Calculated properties

With PBEsol on r2SCAN+rVV10 geometries, we obtain for a free-standing (210) film of 8 cation layers cut from antipolar orthorhombic (Pbca) Hf0.5Zr0.5O2 (indexed on a 10.0 × 5.2 × 5.1 Å cell, Hf and Zr in alternate planes, with 6 H2O taken up on each face per 73 Å² cell) (remark: not checked against measurements; sensitive to the arrangement of H) an absolute vacuum-level difference between the two surfaces of 0.15 eV.

Calculations on the 6-cation-layer free-standing (100) slab of α-PbO2-structured GeO2 (Pbcn) (indexed on a 4.3 × 5.3 × 4.8 Å cell, with 1 H2O taken up on each face per 25 Å² cell) with r2SCAN on r2SCAN+rVV10 geometries (remark: not checked against measurements; sensitive to the arrangement of H) yield an absolute vacuum-level difference between the two surfaces of 0.00 eV.

Calculations on a free-standing (110) film of 8 cation layers cut from tetragonal (P42/nmc) HfO2 (indexed on a 3.6 × 3.6 × 5.2 Å cell, in-plane lattice relaxed, with areas as cut, bare) with PBEsol on r2SCAN+rVV10 geometries (remark: not checked against measurements) yield an absolute vacuum-level difference between the two surfaces of 0.08 eV.

With r2SCAN+rVV10, we obtain for a free-standing (100) film of 6 cation layers cut from rutile (P42/mnm) SnO2 (2×1 cell, with 2 NH3 taken up on each face per 30 Å² cell) (remark: not checked against measurements; sensitive to the arrangement of H) an absolute vacuum-level difference between the two surfaces of 0.02 eV.